Q: What does RPBE//rev-vdW-DF2 give for Al(CH₃)₃Cl* + RuCl(CO)₃* -> Ru(CH₃)Cl(CO)₃* + Al(CH₃)₂Cl* on Al/Ru-terminated RuAl (110) (remark: the barrier may be far too high, as the path may not begin at the reactant's lowest pose; only an estimate, as no saddle converged)?
A: The activation energy E_a (reference: reactants adsorbed separately) is 0.71 eV.

Q: What does optB88-vdW//rev-vdW-DF2 give for the reaction Ru(CH2CHCH2)2(cod)* + H* → Ru(CH2CHCH2)(cod)* + CH3CHCH2* on Ru(0001) precovered with 10.1 H per nm² (1.59 nm² cell, cod: 1,5-cyclooctadiene) (remark: the same calculation in rev-vdW-DF2 missed its lab check on clean surfaces' barriers; the search may have missed a lower arrangement of the layer; only an estimate, as no saddle converged)?
A: The activation energy E_a (reference: reactants adsorbed separately) is 1.30 eV.

Q: What does r²SCAN+rVV10//rev-vdW-DF2 give for the reaction Rh(CH2CHCH2)3* + O* → Rh(CH2CHCH2)2* + CH2CHCH2O* on Rh(111) precovered with 5.7 CO per nm² (1.57 nm² cell) (remark: the same calculation in rev-vdW-DF2 missed its lab check on clean surfaces' barriers; an adsorbed state may be short-lived; the barrier may be too low, as DFT didn't follow the whole path; DFT didn't follow the whole path; the slab's lower magnetic state isn't used)?
A: The activation energy E_a (reference: reactants adsorbed separately) is 1.69 eV.

Task: estimate the r²SCAN+rVV10//rev-vdW-DF2 result for the reaction Ir(C2H4)2(acac)* + O* → Ir(C2H4)2* + CH3C(O)2CHC(CH3)O* on Ir(111) precovered with 7.4 O per nm² (1.61 nm² cell, acac: acetylacetonate) (remark: the same calculation in rev-vdW-DF2 missed its lab check on clean surfaces' barriers; only an estimate, as no saddle converged).
Answer: activation energy E_a (reference: reactants adsorbed separately) 2.22 eV